Computed values

r2SCAN+rVV10 gives a surface Hf atom (bonded to 6 O, and to F of the adsorbate; 1.0 Å below the adsorbate-free surface's top heavy atom; one of 3 alike) beside reacted NF3 (split into NO (with O from the slab, with no bond to the surface) and 3 × F (on Hf)) on clean m-HfO2(-111) (coverage 0.76 per nm²) (remark: other products may be lower) a shortest Hf-O bond distance of 2.12 Å, a longest Hf–O bond of 2.27 Å and a hafnium–fluorine bond distance to the adsorbate of 2.03 Å.